- SiO₂(001) (I4̄2d) covered by AlF₃(011̄2) (R3̄c): r2SCAN+rVV10 with HSE06 band edges E_v(AlF₃) - E_v(SiO₂) -1.53 eV, E_c(AlF₃) - E_c(SiO₂) 1.38 eV
- SrTe(100) (Fm3̄m) on top of Ba₂HfS₄(001) (I4/mmm): r2SCAN+rVV10 work of separation 0.95 J/m², shortest distance across the interface 2.96 Å, interface dipole 0.90 eV
- Ta(100) (Im3̄m) on top of WN(101̄0) (P6̄m2): r2SCAN+rVV10 work of separation 4.17 J/m², shortest distance across the interface 2.06 Å, ΔΦ (Ta relative to WN) -0.89 eV
- Cu₂SnS₃(010) (Cc) on top of Ga₂Se₃(010) (Cc): r2SCAN+rVV10 work of separation 1.12 J/m², shortest distance across the interface 2.30 Å, interface dipole 0.70 eV
- Ti₅Te₄(110) (I4/m)/Gd₂O₃(110) (Ia3̄): r2SCAN+rVV10 with HSE06 band edges (remark: this method failed a lab check: a barrier's change between two metals on one substrate; 4f levels left out) n-type Schottky barrier height 1.23 eV, p-type Schottky barrier height 4.16 eV
- TmIn₃(110) (Pm3̄m) on top of SiGe(110) (F4̄3m): r2SCAN+rVV10 (remark: this method failed a lab check: work of separation) work of separation 1.94 J/m²
- AgInSe₂(110) (I4̄2d) covered by AgAlTe₂(110) (I4̄2d): HSE06 hybrid DFT (remark: not checked against measurements) E_v(AgAlTe₂) - E_v(AgInSe₂) 0.42 eV, E_c(AgAlTe₂) - E_c(AgInSe₂) 1.49 eV
- Ti₂InN(0001) (P6₃/mmc) on top of SiSe₂(010) (Ibam): r2SCAN+rVV10 (remark: this method failed a lab check: work of separation) work of separation 2.91 J/m²